* Ni5AuPt4 (P4/mmm), spins ferromagnetic: DFT-HSE06 calculated energy band gap 0.00 eV
* Al2ZnSe2S2 (P-4): DFT-HSE06 calculated energy band gap 3.60 eV
* Ba4BiO6 (R-3c), +2.4% biaxial strain in the (10-10) plane: DFT-PBEsol calculated energy band gap 0.00 eV
* Ag2CaSrAsP (P-3m1), +3% biaxial strain in the (0001) plane, other dimensions held: DFT-r2SCAN (remark: doubtful: the gap is so narrow that the bands may be crossed or inverted) calculated energy band gap 0.10 eV
* Ti3Zr3VBi2 (P-62m): HSE12 calculated energy band gap 0.00 eV
* NaCaIrH6 (P4/nmm): DFT (LDA) calculated energy band gap 3.24 eV
* Mg2NiCd (Fm-3m): HSE12s calculated energy band gap 0.00 eV
* HgCdBeSe3 (Cm): MN12-SX calculated energy band gap 1.47 eV
* BiYO2Se (Cmcm): DFT-PBEsol calculated energy band gap 1.45 eV
* Au3Pd5Co2Fe2 (Cm): DFT-HSE06 calculated energy band gap 0.00 eV
* ZnHg2Sb2 (P3m1), -1% biaxial strain in the (0001) plane: LAK calculated energy band gap 0.00 eV
* MoNbN2 (P-6m2): DFT-PBEsol calculated energy band gap 0.00 eV
* ilmenite SnCdO3: DFT-HSE06 calculated energy band gap 2.80 eV [measured: band gap 3.07 eV (ilmenite)]
* CO2 (Pbcn): RS-DDH calculated energy band gap 11.67 eV
* MoV8Nb (C2/m): DFT-HSE06 calculated energy band gap 0.00 eV
* Ta2O5 (Cmmm), +1.8% shear strain between [001] and [100]: DFT-HSE06 calculated energy band gap 3.68 eV [measured: unstrained Ta2O5 (phase not stated): band gap 3.9 eV]
* PbTi3O (Pm-3m), on the lattice of Ti3SnO: MS-B86bl calculated energy band gap 0.00 eV
* Al2NiCu2B2 (Cmmm): DFT-PBEsol calculated energy band gap 0.00 eV
* arsenopyrite-type IrN2, -1% uniaxial strain along [010]: DFT-HSE06 calculated energy band gap 1.05 eV
* Cr2La2CSi2 (I4/mmm), at 2 GPa: DFT (LDA) calculated energy band gap 0.00 eV
* B3 MgTe: DFT-r2SCAN calculated energy band gap 3.10 eV [measured: band gap 3.4 eV (zincblende, direct, low temperature)]
* GaAl2ScN4 (Cmmm): B1WC calculated energy band gap 3.38 eV
* NaSbO3 (Cmcm): WC calculated energy band gap 1.03 eV [measured: NaSbO3 (ilmenite, R-3): band gap 3.6 eV]
* greenockite (CdS), +1% uniaxial strain along [1-100]: DFT-r2SCAN calculated energy band gap 1.60 eV [measured: unstrained CdS (wurtzite, P63mc): band gap 2.45 eV]
* AuNa3Te2 (I4132): DFT-HSE06 calculated energy band gap 2.96 eV
* BiCa2I (R-3m), on the lattice of Sr2BiI: CAM-B3LYP calculated energy band gap 4.25 eV
* TiWSe4 (P2/m): r²SCAN+rVV10 calculated energy band gap 0.00 eV
* Ru4NiSi5 (C2/m): DFT-HSE06 calculated energy band gap 0.00 eV
* K2SBr3Cl3 (Fmm2): PBE0 calculated energy band gap 2.93 eV
* Al3Co2 (P63/mmc), at 6 GPa: DFT-r2SCAN calculated energy band gap 0.00 eV
* Sn2GePb5 (Imm2): rMS-RPBEl calculated energy band gap 0.00 eV
* Ga2AgSc2 (P4/mbm): HISS calculated energy band gap 0.00 eV